Computed values

| Formula | Space group | System | Theory | Remark | Result |
|---|---|---|---|---|---|
| Y6In5Ga | #65 | - | LDA | doubtful: it includes the strain energy of another functional's geometry | E_f -0.58 eV per atom |
| ZrTi4Ir | C2/m | (100) surface, 16.1 Å film | r²SCAN | - | surface energy 2.44 J/m^2 |